First-principles data

When LiAl(CN2)2 (space group Pbcn) is calculated with DFT (r2SCAN), the net magnetic moment is 0.0 μB/atom.

When CsRb$_{2}$AuO$_{2}$ (space group #58) is calculated with DFT (r2SCAN), the net magnetic moment is 0.0 μB/atom.

When Nb$_{2}$BS MAX phase is calculated with r2SCAN+rVV10, the net magnetic moment is 0.0 μB/atom.

We ran r2SCAN+D4 on HgCl·H$_{2}$O (space group #5) and found that its net magnetic moment is 0.0 μB/atom.